Calculated properties

PBEsol at r²SCAN's lattice run on zinc-blende Si0.5Ge0.5 (space group F-43m), interstitial O complexed with B on the Si site, ordered alloy, q = -1, point group C1, close to Cs (remark: the structure may be metastable in r2SCAN) finished: bond length O-Si (at the defect, 64-site cell, one k-point) = 1.619 Å, mean distance from B to 4 Ge neighbours (for the defect's B, 64-site cell, one k-point) = 2.127 Å